Relaxed structures from a DFT study of these cases:
- Mo(CO)6 adsorbed on a full inhibitor layer of methanethiol (bound by MeSH → CH3S* + ½ H2; 6.2 per nm²) on bare TiN(100)
- the reaction [CH3S]* + Mo(CO)6 → [CH3S]Mo(CO)5* + CO at a full inhibitor layer of methanethiol (bound by MeSH → CH3S* + ½ H2; 6.2 per nm²) on bare TiN(100)
- the reaction Mo(CO)6 → Mo(CO)5* + CO* at a full inhibitor layer of methanethiol (bound by MeSH → CH3S* + ½ H2; 6.2 per nm²) on bare TiN(100)
- Mo(CO)6 adsorbed on a full inhibitor layer of methanethiol (bound by MeSH → CH3S* + ½ H2; 6.2 per nm²), less one molecule per cell, on bare TiN(100)
- the reaction Mo(CO)6 → Mo(CO)5* + CO* at a full inhibitor layer of methanethiol (bound by MeSH → CH3S* + ½ H2; 6.2 per nm²), less one molecule per cell, on bare TiN(100)
- the reaction [CH3S]* + Mo(CO)6 → [CH3S]Mo(CO)5* + CO at a full inhibitor layer of methanethiol (bound by MeSH → CH3S* + ½ H2; 6.2 per nm²), less one molecule per cell, on bare TiN(100)

They can include metastable forms and reference structures, such as a clean host or a free molecule. Learned potentials proposed many of the starting structures, and made any amorphous part.

A slab (C16H30MoN80O6S10Ti80), relaxed in r2SCAN+rVV10 with the first 80 atoms held:
223
Lattice="13.3585 0 0 0 13.3585 0 0 0 32.5" pbc="T T F"
N 0 0 6
N 6.679 0 6
Ti 4.676 0.668 6
Ti 11.355 0.668 6
N 2.672 1.336 6
N 9.351 1.336 6
Ti 0.668 2.004 6
Ti 7.347 2.004 6
N 5.343 2.672 6
N 12.023 2.672 6
Ti 3.34 3.34 6
Ti 10.019 3.34 6
N 1.336 4.008 6
N 8.015 4.008 6
Ti 6.011 4.676 6
Ti 12.691 4.676 6
N 4.008 5.343 6
N 10.687 5.343 6
Ti 2.004 6.011 6
Ti 8.683 6.011 6
N 0 6.679 6
N 6.679 6.679 6
Ti 4.676 7.347 6
Ti 11.355 7.347 6
N 2.672 8.015 6
N 9.351 8.015 6
Ti 0.668 8.683 6
Ti 7.347 8.683 6
N 5.343 9.351 6
N 12.023 9.351 6
Ti 3.34 10.019 6
Ti 10.019 10.019 6
N 1.336 10.687 6
N 8.015 10.687 6
Ti 6.011 11.355 6
Ti 12.691 11.355 6
N 4.008 12.023 6
N 10.687 12.023 6
Ti 2.004 12.691 6
Ti 8.683 12.691 6
Ti 0 0 8.112
Ti 6.679 0 8.112
N 4.676 0.668 8.112
N 11.355 0.668 8.112
Ti 2.672 1.336 8.112
Ti 9.351 1.336 8.112
N 0.668 2.004 8.112
N 7.347 2.004 8.112
Ti 5.343 2.672 8.112
Ti 12.023 2.672 8.112
N 3.34 3.34 8.112
N 10.019 3.34 8.112
Ti 1.336 4.008 8.112
Ti 8.015 4.008 8.112
N 6.011 4.676 8.112
N 12.691 4.676 8.112
Ti 4.008 5.343 8.112
Ti 10.687 5.343 8.112
N 2.004 6.011 8.112
N 8.683 6.011 8.112
Ti 0 6.679 8.112
Ti 6.679 6.679 8.112
N 4.676 7.347 8.112
N 11.355 7.347 8.112
Ti 2.672 8.015 8.112
Ti 9.351 8.015 8.112
N 0.668 8.683 8.112
N 7.347 8.683 8.112
Ti 5.343 9.351 8.112
Ti 12.023 9.351 8.112
N 3.34 10.019 8.112
N 10.019 10.019 8.112
Ti 1.336 10.687 8.112
Ti 8.015 10.687 8.112
N 6.011 11.355 8.112
N 12.691 11.355 8.112
Ti 4.008 12.023 8.112
Ti 10.687 12.023 8.112
N 2.004 12.691 8.112
N 8.683 12.691 8.112
N 6.678 0.02 10.244
Ti 11.352 0.609 10.206
Ti 4.632 0.706 10.219
N 9.351 1.336 10.233
Ti 0.712 1.966 10.218
Ti 7.349 2.062 10.207
N 12.024 2.652 10.242
Ti 3.345 3.341 10.249
Ti 10.003 3.388 10.199
Ti 6.007 4.68 10.22
Ti 12.683 4.675 10.232
Ti 1.992 6.005 10.237
Ti 8.699 5.959 10.226
N 6.679 6.695 10.247
Ti 11.35 7.299 10.191
Ti 4.628 7.382 10.238
N 9.351 8.015 10.236
Ti 0.715 8.648 10.238
Ti 7.352 8.731 10.19
N 12.023 9.335 10.246
Ti 3.352 10.025 10.237
Ti 10.003 10.071 10.226
Ti 12.695 11.35 10.22
Ti 6.019 11.356 10.232
Ti 8.699 12.643 10.2
Ti 1.999 12.689 10.248
N 13.355 13.342 10.249
N 2.672 1.336 10.286
N 5.347 2.688 10.251
N 1.334 3.993 10.269
N 8.009 4.02 10.286
N 10.688 5.335 10.284
N 4.002 5.356 10.268
N 13.353 6.666 10.255
N 2.672 8.015 10.292
N 5.349 9.364 10.255
N 1.341 10.674 10.267
N 8.014 10.695 10.285
N 4.01 12.037 10.269
N 10.693 12.01 10.286
Ti 6.683 0.015 12.205
Ti 9.351 1.336 12.191
Ti 12.019 2.657 12.202
Ti 6.676 6.685 12.211
N 11.307 7.365 12.222
Ti 9.351 8.015 12.201
N 7.396 8.665 12.221
Ti 12.026 9.345 12.211
N 4.717 0.728 12.264
N 11.308 0.685 12.286
N 0.627 1.944 12.262
N 7.395 1.988 12.292
Ti 5.364 2.726 12.349
N 10.039 3.295 12.253
N 3.386 3.355 12.341
N 12.686 4.594 12.324
N 6.003 4.757 12.274
N 1.938 5.987 12.287
N 4.712 7.402 12.32
N 0.63 8.627 12.319
N 3.405 10.043 12.289
N 12.7 11.273 12.276
N 6.016 11.436 12.324
N 1.958 12.675 12.34
N 8.664 12.736 12.254
Ti 13.339 13.304 12.343
Ti 1.358 3.932 12.368
Ti 3.959 5.406 12.372
N 8.665 6.05 12.356
Ti 13.326 6.635 12.35
Ti 5.375 9.393 12.351
N 10.037 9.98 12.356
Ti 1.384 10.626 12.372
Ti 3.986 12.097 12.369
Ti 8.01 3.997 12.645
Ti 10.691 5.342 12.64
Ti 8.01 10.687 12.636
Ti 10.692 12.035 12.641
Ti 2.672 1.335 12.705
Ti 2.67 8.016 12.691
S 12.032 6.488 14.537
S 6.664 9.535 14.535
S 3.762 0.044 14.595
S 1.579 2.625 14.593
S 6.34 3.454 14.571
S 9.555 4.267 14.605
S 3.123 6.358 14.581
S 2.209 9.679 14.582
S 9.148 11.756 14.604
S 12.355 12.601 14.566
H 11.316 1.423 14.817
H 7.499 1.347 14.912
H 5.288 7.297 15.141
H 0.037 8.749 15.131
H 8.49 6.359 15.198
H 10.163 9.638 15.196
H 3.69 3.585 15.291
H 12.956 4.37 15.256
H 5.835 11.681 15.293
H 1.646 12.448 15.292
C 11.717 0.658 15.492
C 6.967 2.062 15.547
C 12.722 5.32 15.737
C 8.907 5.513 15.75
C 4.441 6.897 15.698
C 0.88 9.153 15.692
C 9.799 10.508 15.746
C 5.957 10.693 15.736
C 2.806 3.199 15.795
C 2.531 12.833 15.796
H 6.13 1.553 16.024
H 4.978 10.321 16.043
H 10.906 0.329 16.144
H 12.524 1.099 16.078
H 0.283 5.744 16.143
H 7.662 2.433 16.303
H 4.765 6.038 16.287
H 0.551 10.018 16.271
H 10.628 10.941 16.307
H 2.244 0.315 16.43
H 3.093 2.362 16.432
H 2.361 3.991 16.398
H 8.12 5.062 16.354
H 9.716 5.868 16.388
H 4.059 7.678 16.358
H 1.253 8.377 16.361
H 9.004 10.193 16.423
H 2.973 12.043 16.403
H 12.002 5.152 16.537
H 6.615 10.766 16.601
O 7.852 12.924 17.608
O 10.737 3.08 17.719
O 12.375 12.134 18.195
C 8.682 13.276 18.307
C 10.532 2.173 18.38
C 11.572 12.782 18.683
Mo 10.135 0.571 19.607
C 8.719 1.702 20.571
C 11.557 1.239 20.929
C 9.712 12.354 20.854
O 7.934 2.33 21.112
O 9.469 11.48 21.547
O 12.345 1.615 21.664

A slab (C16H30MoN80O6S10Ti80), relaxed in r2SCAN+rVV10 with the first 80 atoms held:
223
Lattice="13.3585 0 0 0 13.3585 0 0 0 32.5" pbc="T T F"
N 0 0 6
N 6.679 0 6
Ti 4.676 0.668 6
Ti 11.355 0.668 6
N 2.672 1.336 6
N 9.351 1.336 6
Ti 0.668 2.004 6
Ti 7.347 2.004 6
N 5.343 2.672 6
N 12.023 2.672 6
Ti 3.34 3.34 6
Ti 10.019 3.34 6
N 1.336 4.008 6
N 8.015 4.008 6
Ti 6.011 4.676 6
Ti 12.691 4.676 6
N 4.008 5.343 6
N 10.687 5.343 6
Ti 2.004 6.011 6
Ti 8.683 6.011 6
N 0 6.679 6
N 6.679 6.679 6
Ti 4.676 7.347 6
Ti 11.355 7.347 6
N 2.672 8.015 6
N 9.351 8.015 6
Ti 0.668 8.683 6
Ti 7.347 8.683 6
N 5.343 9.351 6
N 12.023 9.351 6
Ti 3.34 10.019 6
Ti 10.019 10.019 6
N 1.336 10.687 6
N 8.015 10.687 6
Ti 6.011 11.355 6
Ti 12.691 11.355 6
N 4.008 12.023 6
N 10.687 12.023 6
Ti 2.004 12.691 6
Ti 8.683 12.691 6
Ti 0 0 8.112
Ti 6.679 0 8.112
N 4.676 0.668 8.112
N 11.355 0.668 8.112
Ti 2.672 1.336 8.112
Ti 9.351 1.336 8.112
N 0.668 2.004 8.112
N 7.347 2.004 8.112
Ti 5.343 2.672 8.112
Ti 12.023 2.672 8.112
N 3.34 3.34 8.112
N 10.019 3.34 8.112
Ti 1.336 4.008 8.112
Ti 8.015 4.008 8.112
N 6.011 4.676 8.112
N 12.691 4.676 8.112
Ti 4.008 5.343 8.112
Ti 10.687 5.343 8.112
N 2.004 6.011 8.112
N 8.683 6.011 8.112
Ti 0 6.679 8.112
Ti 6.679 6.679 8.112
N 4.676 7.347 8.112
N 11.355 7.347 8.112
Ti 2.672 8.015 8.112
Ti 9.351 8.015 8.112
N 0.668 8.683 8.112
N 7.347 8.683 8.112
Ti 5.343 9.351 8.112
Ti 12.023 9.351 8.112
N 3.34 10.019 8.112
N 10.019 10.019 8.112
Ti 1.336 10.687 8.112
Ti 8.015 10.687 8.112
N 6.011 11.355 8.112
N 12.691 11.355 8.112
Ti 4.008 12.023 8.112
Ti 10.687 12.023 8.112
N 2.004 12.691 8.112
N 8.683 12.691 8.112
N 6.678 0.02 10.243
Ti 11.351 0.61 10.206
Ti 4.633 0.706 10.219
N 9.351 1.336 10.233
Ti 0.712 1.966 10.218
Ti 7.35 2.062 10.207
N 12.024 2.652 10.242
Ti 3.346 3.341 10.249
Ti 10.002 3.388 10.199
Ti 6.007 4.68 10.22
Ti 12.682 4.675 10.232
Ti 1.992 6.005 10.237
Ti 8.699 5.959 10.226
N 6.679 6.695 10.246
Ti 11.35 7.299 10.19
Ti 4.629 7.382 10.238
N 9.351 8.015 10.236
Ti 0.715 8.647 10.238
Ti 7.352 8.731 10.19
N 12.023 9.335 10.246
Ti 3.352 10.025 10.237
Ti 10.003 10.071 10.226
Ti 12.695 11.35 10.22
Ti 6.019 11.356 10.232
Ti 8.699 12.643 10.2
Ti 1.999 12.69 10.248
N 13.355 13.342 10.249
N 2.672 1.336 10.287
N 5.347 2.688 10.251
N 1.334 3.993 10.269
N 8.009 4.019 10.286
N 10.688 5.335 10.284
N 4.002 5.356 10.268
N 13.352 6.666 10.255
N 2.672 8.015 10.292
N 5.349 9.365 10.255
N 1.341 10.674 10.267
N 8.014 10.695 10.285
N 4.01 12.037 10.269
N 10.693 12.011 10.286
Ti 6.683 0.015 12.205
Ti 9.351 1.336 12.192
Ti 12.019 2.657 12.202
Ti 6.675 6.685 12.211
N 11.306 7.364 12.221
Ti 9.351 8.015 12.201
N 7.396 8.665 12.22
Ti 12.027 9.345 12.211
N 4.717 0.728 12.263
N 11.308 0.685 12.286
N 0.627 1.943 12.261
N 7.395 1.988 12.292
Ti 5.365 2.727 12.348
N 10.039 3.295 12.253
N 3.386 3.356 12.341
N 12.686 4.595 12.324
N 6.002 4.757 12.275
N 1.937 5.986 12.287
N 4.713 7.403 12.32
N 0.63 8.627 12.319
N 3.406 10.044 12.288
N 12.7 11.273 12.276
N 6.015 11.436 12.325
N 1.957 12.675 12.34
N 8.664 12.736 12.254
Ti 13.339 13.304 12.343
Ti 1.357 3.934 12.368
Ti 3.96 5.405 12.372
N 8.665 6.049 12.357
Ti 13.325 6.635 12.35
Ti 5.377 9.394 12.35
N 10.037 9.98 12.356
Ti 1.383 10.627 12.372
Ti 3.986 12.096 12.369
Ti 8.01 3.998 12.646
Ti 10.691 5.342 12.639
Ti 8.01 10.687 12.637
Ti 10.693 12.035 12.64
Ti 2.672 1.336 12.703
Ti 2.67 8.016 12.689
S 12.032 6.49 14.536
S 6.67 9.535 14.535
S 3.762 0.046 14.593
S 1.578 2.625 14.592
S 6.342 3.453 14.572
S 9.558 4.267 14.605
S 3.122 6.356 14.58
S 2.211 9.681 14.58
S 9.149 11.758 14.603
S 12.355 12.603 14.566
H 11.317 1.425 14.814
H 7.491 1.339 14.911
H 5.267 7.339 15.145
H 0.052 8.722 15.134
H 8.506 6.365 15.2
H 10.186 9.651 15.195
H 3.693 3.576 15.29
H 12.958 4.374 15.26
H 5.756 11.654 15.271
H 1.644 12.459 15.294
C 11.718 0.663 15.489
C 6.97 2.061 15.548
C 12.726 5.326 15.738
C 4.439 6.895 15.699
C 0.882 9.156 15.692
C 9.802 10.512 15.746
C 5.969 10.693 15.739
C 2.804 3.2 15.795
C 8.911 5.513 15.751
C 2.534 12.832 15.796
H 6.133 1.56 16.034
H 10.908 0.335 16.144
H 12.525 1.105 16.074
H 0.287 5.752 16.14
H 5.037 10.273 16.12
H 0.533 10.029 16.247
H 7.675 2.431 16.295
H 8.114 5.066 16.345
H 4.796 6.026 16.253
H 10.618 10.952 16.321
H 2.257 0.31 16.44
H 3.084 2.365 16.438
H 2.362 3.999 16.39
H 9.717 5.857 16.398
H 4.043 7.641 16.39
H 1.266 8.404 16.384
H 9.004 10.18 16.41
H 2.974 12.033 16.393
H 12.009 5.161 16.542
H 6.674 10.839 16.557
O 7.899 12.925 17.625
O 10.766 3.097 17.736
O 12.442 12.169 18.186
C 8.735 13.278 18.317
C 10.57 2.184 18.394
C 11.632 12.806 18.678
Mo 10.187 0.576 19.616
C 8.764 1.689 20.589
C 11.602 1.251 20.943
C 9.779 12.349 20.856
O 7.974 2.308 21.132
O 9.546 11.47 21.545
O 12.385 1.63 21.683

A slab (C16H30MoN80O6S10Ti80), relaxed in r2SCAN+rVV10 with the first 80 atoms held:
223
Lattice="13.3585 0 0 0 13.3585 0 0 0 32.5" pbc="T T F"
N 0 0 6
N 6.679 0 6
Ti 4.676 0.668 6
Ti 11.355 0.668 6
N 2.672 1.336 6
N 9.351 1.336 6
Ti 0.668 2.004 6
Ti 7.347 2.004 6
N 5.343 2.672 6
N 12.023 2.672 6
Ti 3.34 3.34 6
Ti 10.019 3.34 6
N 1.336 4.008 6
N 8.015 4.008 6
Ti 6.011 4.676 6
Ti 12.691 4.676 6
N 4.008 5.343 6
N 10.687 5.343 6
Ti 2.004 6.011 6
Ti 8.683 6.011 6
N 0 6.679 6
N 6.679 6.679 6
Ti 4.676 7.347 6
Ti 11.355 7.347 6
N 2.672 8.015 6
N 9.351 8.015 6
Ti 0.668 8.683 6
Ti 7.347 8.683 6
N 5.343 9.351 6
N 12.023 9.351 6
Ti 3.34 10.019 6
Ti 10.019 10.019 6
N 1.336 10.687 6
N 8.015 10.687 6
Ti 6.011 11.355 6
Ti 12.691 11.355 6
N 4.008 12.023 6
N 10.687 12.023 6
Ti 2.004 12.691 6
Ti 8.683 12.691 6
Ti 0 0 8.112
Ti 6.679 0 8.112
N 4.676 0.668 8.112
N 11.355 0.668 8.112
Ti 2.672 1.336 8.112
Ti 9.351 1.336 8.112
N 0.668 2.004 8.112
N 7.347 2.004 8.112
Ti 5.343 2.672 8.112
Ti 12.023 2.672 8.112
N 3.34 3.34 8.112
N 10.019 3.34 8.112
Ti 1.336 4.008 8.112
Ti 8.015 4.008 8.112
N 6.011 4.676 8.112
N 12.691 4.676 8.112
Ti 4.008 5.343 8.112
Ti 10.687 5.343 8.112
N 2.004 6.011 8.112
N 8.683 6.011 8.112
Ti 0 6.679 8.112
Ti 6.679 6.679 8.112
N 4.676 7.347 8.112
N 11.355 7.347 8.112
Ti 2.672 8.015 8.112
Ti 9.351 8.015 8.112
N 0.668 8.683 8.112
N 7.347 8.683 8.112
Ti 5.343 9.351 8.112
Ti 12.023 9.351 8.112
N 3.34 10.019 8.112
N 10.019 10.019 8.112
Ti 1.336 10.687 8.112
Ti 8.015 10.687 8.112
N 6.011 11.355 8.112
N 12.691 11.355 8.112
Ti 4.008 12.023 8.112
Ti 10.687 12.023 8.112
N 2.004 12.691 8.112
N 8.683 12.691 8.112
N 6.677 0.016 10.237
Ti 11.355 0.614 10.195
Ti 4.634 0.701 10.216
N 9.352 1.338 10.226
Ti 0.713 1.961 10.211
Ti 7.347 2.055 10.207
N 12.025 2.654 10.236
Ti 3.348 3.338 10.244
Ti 9.995 3.394 10.192
Ti 6.02 4.696 10.23
Ti 12.685 4.679 10.222
Ti 1.998 6.013 10.215
N 13.344 6.667 10.247
Ti 11.316 7.31 10.222
N 9.348 8.018 10.23
Ti 0.707 8.644 10.235
N 12.021 9.334 10.249
Ti 3.345 10.021 10.242
Ti 6.022 11.347 10.248
Ti 12.694 11.35 10.215
Ti 8.707 12.643 10.181
Ti 2.003 12.687 10.243
N 13.357 13.341 10.243
N 2.674 1.335 10.284
N 5.349 2.691 10.251
N 1.334 3.991 10.263
N 8.008 4.024 10.287
N 10.681 5.339 10.285
N 4.006 5.356 10.272
Ti 8.689 5.996 10.271
N 6.678 6.699 10.269
Ti 4.649 7.383 10.264
N 2.675 8.017 10.285
Ti 7.371 8.701 10.25
N 5.354 9.361 10.266
Ti 9.993 10.045 10.26
N 1.34 10.671 10.267
N 8.013 10.688 10.294
N 4.012 12.033 10.27
N 10.699 12.009 10.266
Ti 6.682 0.013 12.199
Ti 9.351 1.326 12.19
Ti 12.022 2.655 12.192
N 10.039 3.293 12.22
N 1.935 5.985 12.216
N 11.338 7.348 12.236
Ti 12.029 9.354 12.217
N 8.677 12.726 12.185
N 4.72 0.725 12.265
N 11.315 0.687 12.275
N 0.627 1.944 12.251
N 7.398 1.977 12.289
N 3.384 3.353 12.332
N 12.688 4.584 12.301
N 5.995 4.744 12.275
Ti 6.666 6.669 12.313
Ti 9.337 8.026 12.323
N 0.632 8.62 12.318
N 7.36 8.699 12.303
Ti 5.397 9.406 12.345
N 3.395 10.047 12.281
N 10.058 10.06 12.346
N 12.705 11.279 12.269
N 6.022 11.426 12.349
N 1.954 12.669 12.327
Ti 13.348 13.298 12.337
Ti 5.366 2.72 12.351
Ti 1.357 3.937 12.36
Ti 3.956 5.406 12.364
N 8.67 6.019 12.378
Ti 13.31 6.631 12.353
N 4.682 7.399 12.351
Ti 1.388 10.624 12.373
Ti 3.98 12.098 12.364
Ti 8.019 3.984 12.647
Ti 8.051 10.74 12.607
Ti 2.662 1.346 12.69
Ti 10.693 5.317 12.662
Ti 2.648 8.008 12.69
Ti 10.719 12.064 12.664
C 9.844 8.537 14.374
S 2.793 6.24 14.517
S 3.684 0.075 14.576
S 1.58 2.622 14.57
S 6.33 3.431 14.571
S 9.638 4.052 14.584
S 12.078 6.354 14.554
O 6.642 6.685 14.559
S 2.224 9.664 14.58
S 9.127 12.242 14.559
S 12.405 12.59 14.559
S 6.682 9.956 14.846
H 6.001 12.254 14.822
H 7.449 1.305 14.918
H 11.295 1.358 14.907
H 0.103 8.626 15.139
O 10.398 9.026 15.241
H 3.683 3.585 15.282
H 12.846 4.168 15.268
H 1.587 12.435 15.257
C 11.893 0.678 15.521
C 6.899 2.013 15.543
C 6.726 7.239 15.579
C 6.112 11.5 15.594
C 12.746 5.15 15.725
H 9.15 6.147 15.655
C 0.89 9.146 15.688
C 2.803 3.182 15.78
H 4.292 7.589 15.792
C 2.449 12.86 15.767
H 12.786 1.199 15.864
H 6.03 1.513 15.973
C 9.119 5.105 15.96
H 0.372 5.494 16.042
C 3.75 6.67 15.979
H 5.142 11.339 16.063
H 4.452 5.87 16.22
H 0.476 10.034 16.168
C 9.583 11.634 16.207
H 7.562 2.358 16.338
H 8.103 4.84 16.254
H 10.649 11.422 16.267
H 6.834 11.845 16.332
H 2.124 0.346 16.376
H 11.293 0.365 16.374
H 3.1 2.335 16.398
H 2.35 3.953 16.404
H 1.29 8.474 16.448
H 9.025 10.722 16.415
H 2.9 12.097 16.403
H 12.081 5.094 16.587
H 9.796 4.961 16.801
H 3.074 6.822 16.822
H 9.307 12.398 16.935
Mo 6.948 8.516 17.11
C 8.901 8.048 17.423
C 4.998 9.053 17.462
O 9.943 7.766 17.817
O 3.967 9.38 17.839
C 7.364 10.103 18.335
C 6.672 7.229 18.576
O 7.626 10.993 19.006
O 6.478 6.448 19.4

A slab (C16H30MoN80O6S10Ti80), relaxed in r2SCAN+rVV10 with the first 80 atoms held:
223
Lattice="13.3585 0 0 0 13.3585 0 0 0 32.5" pbc="T T F"
N 0 0 6
N 6.679 0 6
Ti 4.676 0.668 6
Ti 11.355 0.668 6
N 2.672 1.336 6
N 9.351 1.336 6
Ti 0.668 2.004 6
Ti 7.347 2.004 6
N 5.343 2.672 6
N 12.023 2.672 6
Ti 3.34 3.34 6
Ti 10.019 3.34 6
N 1.336 4.008 6
N 8.015 4.008 6
Ti 6.011 4.676 6
Ti 12.691 4.676 6
N 4.008 5.343 6
N 10.687 5.343 6
Ti 2.004 6.011 6
Ti 8.683 6.011 6
N 0 6.679 6
N 6.679 6.679 6
Ti 4.676 7.347 6
Ti 11.355 7.347 6
N 2.672 8.015 6
N 9.351 8.015 6
Ti 0.668 8.683 6
Ti 7.347 8.683 6
N 5.343 9.351 6
N 12.023 9.351 6
Ti 3.34 10.019 6
Ti 10.019 10.019 6
N 1.336 10.687 6
N 8.015 10.687 6
Ti 6.011 11.355 6
Ti 12.691 11.355 6
N 4.008 12.023 6
N 10.687 12.023 6
Ti 2.004 12.691 6
Ti 8.683 12.691 6
Ti 0 0 8.112
Ti 6.679 0 8.112
N 4.676 0.668 8.112
N 11.355 0.668 8.112
Ti 2.672 1.336 8.112
Ti 9.351 1.336 8.112
N 0.668 2.004 8.112
N 7.347 2.004 8.112
Ti 5.343 2.672 8.112
Ti 12.023 2.672 8.112
N 3.34 3.34 8.112
N 10.019 3.34 8.112
Ti 1.336 4.008 8.112
Ti 8.015 4.008 8.112
N 6.011 4.676 8.112
N 12.691 4.676 8.112
Ti 4.008 5.343 8.112
Ti 10.687 5.343 8.112
N 2.004 6.011 8.112
N 8.683 6.011 8.112
Ti 0 6.679 8.112
Ti 6.679 6.679 8.112
N 4.676 7.347 8.112
N 11.355 7.347 8.112
Ti 2.672 8.015 8.112
Ti 9.351 8.015 8.112
N 0.668 8.683 8.112
N 7.347 8.683 8.112
Ti 5.343 9.351 8.112
Ti 12.023 9.351 8.112
N 3.34 10.019 8.112
N 10.019 10.019 8.112
Ti 1.336 10.687 8.112
Ti 8.015 10.687 8.112
N 6.011 11.355 8.112
N 12.691 11.355 8.112
Ti 4.008 12.023 8.112
Ti 10.687 12.023 8.112
N 2.004 12.691 8.112
N 8.683 12.691 8.112
N 6.678 0.02 10.243
Ti 11.357 0.626 10.222
Ti 4.631 0.706 10.217
N 9.352 1.337 10.242
Ti 0.693 1.972 10.234
Ti 7.35 2.056 10.206
N 5.344 2.687 10.242
Ti 3.338 3.335 10.238
Ti 10.013 3.373 10.23
Ti 6.004 4.676 10.215
Ti 12.688 4.655 10.245
Ti 1.987 6.009 10.243
Ti 8.692 5.96 10.222
N 6.676 6.696 10.235
Ti 11.363 7.299 10.199
Ti 4.629 7.387 10.23
N 9.356 8.015 10.234
Ti 0.72 8.653 10.229
Ti 7.355 8.738 10.188
N 12.023 9.332 10.243
Ti 3.353 10.025 10.233
Ti 10.002 10.07 10.22
Ti 6.022 11.359 10.229
Ti 12.69 11.351 10.207
Ti 8.702 12.645 10.203
Ti 1.997 12.693 10.248
N 2.666 1.335 10.279
N 12.02 2.652 10.257
N 1.335 3.993 10.271
N 8.009 4.014 10.288
N 10.69 5.332 10.297
N 4 5.358 10.262
N 13.354 6.662 10.257
N 2.674 8.015 10.287
N 5.352 9.368 10.252
N 1.344 10.675 10.268
N 8.016 10.698 10.282
N 4.009 12.038 10.265
N 10.692 12.015 10.281
N 13.354 13.343 10.255
Ti 6.682 0.018 12.204
Ti 9.352 1.339 12.207
Ti 6.678 6.691 12.193
Ti 9.354 8.022 12.193
N 7.397 8.667 12.23
Ti 12.028 9.333 12.21
N 12.698 11.269 12.219
N 4.709 0.727 12.27
N 11.309 0.661 12.317
N 0.634 1.938 12.28
N 7.385 1.981 12.288
Ti 5.344 2.721 12.34
Ti 12.016 2.662 12.293
N 10.009 3.308 12.325
N 3.383 3.355 12.319
N 12.702 4.605 12.31
N 5.997 4.763 12.272
N 1.946 5.994 12.306
N 8.656 6.047 12.295
N 4.722 7.413 12.299
N 11.309 7.363 12.253
N 0.645 8.636 12.309
Ti 5.387 9.402 12.346
N 3.409 10.045 12.271
N 6.017 11.439 12.317
N 1.956 12.671 12.327
N 8.663 12.731 12.254
Ti 13.334 13.3 12.349
Ti 1.354 3.931 12.368
Ti 3.972 5.399 12.362
Ti 13.336 6.654 12.384
N 10.041 9.983 12.351
Ti 1.385 10.621 12.378
Ti 3.982 12.093 12.362
Ti 10.672 5.346 12.488
Ti 7.969 3.993 12.613
Ti 2.668 1.332 12.721
Ti 2.693 8.011 12.692
Ti 8.019 10.699 12.65
Ti 10.702 12.017 12.651
O 11.939 2.702 14.514
S 6.679 9.601 14.543
S 12.499 12.241 14.53
S 3.719 0.003 14.585
S 1.649 2.629 14.609
S 6.222 3.399 14.553
S 3.253 6.365 14.57
S 12.312 6.576 14.619
H 8.168 6.881 14.57
S 2.307 9.682 14.57
S 9.17 11.779 14.606
S 9.27 4.739 14.72
H 7.47 1.373 15.007
H 5.46 7.256 15.023
H 0.952 5.336 15.209
H 10.324 9.744 15.24
H 5.723 11.722 15.208
H 3.736 3.643 15.303
H 1.635 12.375 15.314
C 8.473 6.222 15.386
H 0.213 8.73 15.352
H 5.762 1.245 15.501
C 6.634 1.9 15.475
C 11.389 2.982 15.5
C 4.627 6.884 15.62
C 0.064 5.67 15.736
C 6.027 10.81 15.721
H 11.164 0.405 15.839
C 2.89 3.178 15.804
C 1.089 9.186 15.813
C 9.784 10.532 15.769
C 2.509 12.799 15.806
H 7.591 5.935 15.957
H 9.181 6.757 16.019
C 12.137 13.297 15.959
H 12.908 0.704 16.05
H 12.915 4.809 16.165
H 4.949 6.024 16.21
H 5.155 10.377 16.213
H 4.295 7.686 16.28
H 8.936 10.096 16.296
H 2.208 0.294 16.415
H 3.24 2.315 16.371
H 0.788 10.078 16.365
H 2.976 12.04 16.432
H 6.91 2.167 16.492
H 2.425 3.898 16.478
H 0.366 6.341 16.54
H 1.551 8.47 16.493
H 6.791 11.049 16.462
H 10.454 11.012 16.481
Mo 10.086 3.521 16.909
H 12.127 12.684 16.861
C 9.33 1.637 16.986
O 8.974 0.581 17.267
C 10.869 5.328 17.501
C 8.354 4.084 17.856
O 11.276 6.267 18.011
O 7.346 4.381 18.309
C 11.065 2.839 18.489
O 11.67 2.447 19.384
O 8.292 3.507 23.639
C 8.718 3.627 24.674
